DFT results

At the HSE06 hybrid DFT level, a defect pair of a substitutional Zn impurity and the C interstitial in diamond cubic elemental silicon [Fd3̄m] (charge -1, spin 1/2, about C2v symmetry) (remark: a lower, rearranged state exists) shows a net spin on all the C atoms of 0.59 electrons, a net spin on all the Si atoms of 0.40 electrons and a net spin on all the Zn atoms of 0.01 electrons.

According to r2SCAN on HSE06 geometries, a substitutional Cl impurity in cubic diamond (carbon) (charge 0, spin 3/2, about C2v symmetry) (remark: the ground state is unsure) has a net spin on all the C atoms of 2.44 electrons and a net spin on all the Cl atoms of 0.56 electrons.

At the PBEsol on HSE06 geometries level, a defect pair of a missing C atom and a missing Si atom in 3C-carborundum (3C polytype, charge -1, spin 1/2, about Cs symmetry) shows a net spin on all the C atoms of 1.02 electrons and a net spin on all the Si atoms of -0.02 electrons.

At the r2SCAN on HSE06 geometries level, the C interstitial in monoclinic zirconium(IV) oxide [P2₁/c] (charge +1, spin 1/2, about C1 symmetry) (remark: this charge is never the stable one) shows a net spin on all the C atoms of 0.56 electrons, a net spin on all the O atoms of 0.29 electrons and a net spin on all the Zr atoms of 0.15 electrons.

According to PBEsol on HSE06 geometries, a defect pair of a C-for-O substitution and a P-for-Si substitution in alpha-quartz silicon(IV) oxide (charge 0, spin 1/2, about C1 symmetry) has a net spin on all the C atoms of 0.75 electrons, a net spin on all the O atoms of 0.16 electrons, a net spin on all the P atoms of 0.06 electrons and a net spin on all the Si atoms of 0.03 electrons.

According to DD-PBE0 on HSE06 geometries, a defect pair of a C-for-Si substitution and a missing Si atom in beta-trisilicon tetranitride (charge 0, spin 1, about C1 symmetry) (remark: the ground state is unsure) has a net spin on all the C atoms of 0.00 electrons, a net spin on all the N atoms of 1.96 electrons and a net spin on all the Si atoms of 0.04 electrons.

According to DD-PBE0 on HSE06 geometries, a defect pair of a C-for-N substitution and a C-for-N substitution in sinoite (disilicon dinitride oxide) (charge +1, spin 1/2, about C1 symmetry) (remark: this charge is never the stable one) has a net spin on all the C atoms of 0.82 electrons, a net spin on all the N atoms of 0.06 electrons, a net spin on all the O atoms of 0.08 electrons and a net spin on all the Si atoms of 0.04 electrons.

According to PBEsol on HSE06 geometries, a defect pair of a C-for-O substitution and a missing O atom in bixbyite diindium trioxide [Ia3̄] (charge +1, spin 1/2, about C1 symmetry) (remark: this charge is never the stable one) has a net spin on all the C atoms of 0.66 electrons, a net spin on all the In atoms of 0.06 electrons and a net spin on all the O atoms of 0.28 electrons.

According to DD-PBE0 on HSE06 geometries, a defect pair of a C-for-O substitution and the H interstitial in baddeleyite-type hafnium(IV) oxide (charge 0, spin 1/2, on the O site with 3 Hf at a mean 2.08 Å, about C1 symmetry) (remark: this charge is never the stable one) has a net spin on all the C atoms of 0.68 electrons, a net spin on all the H atoms of 0.06 electrons, a net spin on all the Hf atoms of 0.08 electrons and a net spin on all the O atoms of 0.17 electrons.

According to r2SCAN on HSE06 geometries, C on O's site in HfZrO4 [Pc] (polar orthorhombic phase, Hf and Zr in alternate (001) planes, charge +3, spin 1/2, on the O site with 2 Hf and 2 Zr at a mean 2.19 Å, about C1 symmetry) has a net spin on all the C atoms of 0.56 electrons, a net spin on all the Hf atoms of 0.09 electrons, a net spin on all the O atoms of 0.26 electrons and a net spin on all the Zr atoms of 0.09 electrons.

According to DD-PBE0 on HSE06 geometries, a defect pair of a C-for-Si substitution and the H interstitial in zinc-blende Si₀.₅Ge₀.₅ (an ordered alloy, charge 0, spin 1/2, about C3v symmetry) has a net spin on all the C atoms of 0.06 electrons, a net spin on all the Ge atoms of 0.60 electrons, a net spin on all the H atoms of 0.12 electrons and a net spin on all the Si atoms of 0.23 electrons.